First-principles data

We ran TASK on C_O with added H near the a-Al2O3/a-InGaZnO4 interface (1.2 angstroms inside the InGaZnO4 (amorphous) from interface 1) (remark: one site in one model; a metastable level in HSE06; the glass itself may hold the carrier; the passivant doesn't stay bonded at the defect; includes a wider rearrangement of the stack; an unsure charge correction; its depth differs with its charge; the same calculation in HSE06 missed its lab check) and found that its E(+7/+6) − E_V, with E_V of amorphous InGaZnO4 is 2.39 eV. We ran r²SCAN ΔSCF on r²SCAN+rVV10 geometries on a Si atom (in SiH2; bonded to 2 H, and to 2 O of the surface) of reacted SiH2Cl2 (split into SiH2 (on O) and 2 × Cl (on La)) on hydroxylated (0001) surface of hexagonal La2O3 with 10.0 OH groups per nm² (adsorbed at an areal density of 0.83/nm²) (remark: its lab check passed, but had no case like this; one of several forms of this termination; the surface is metastable, as it has a lower form; other products may be lower; a little less sure, as it converged slowly) and found that its Si 2p3/2 core ionization energy (relative to the vacuum level of the surface with no adsorbate, calibrated using one experimental peak) is 106.26 eV. When an ordered monolayer of the carboxylic acid C7H5F9O2 (R-COOH → RCOO* + ½ H2, R = 1H,1H,2H,2H-perfluorohexyl) on bare Ir(111) (2.62 molecules per nm², 1 per cell) is calculated with optB88-vdW on rev-vdW-DF2 geometries (remark: this kind of calculation missed its lab check; such changes were mostly too negative; noisy by about 0.05 eV), the work function shift relative to the uncoated surface is -1.18 eV. We ran DFT-HSE06 on the complex formed by a N-on-B antisite and H in an interstitial position (N_B–H_i) in h-BN (at the measured lattice, charge -2, spin 1/2, about C1 symmetry, nucleus: B with 4 N at 1.53 to 1.56 Å, 1.56 Å from the atom with the most spin) and found that its e²qQ/h for ¹¹B is 0.74 MHz, its electric field gradient asymmetry parameter is 0.10, its integrated spin magnetization in the atom's Voronoi volume is 0.000 electrons, its N_s↑ − N_s↓ in the atom's PAW sphere is -0.003 electrons and its l = 1 component of the spin population in the atom's PAW sphere is -0.011 electrons.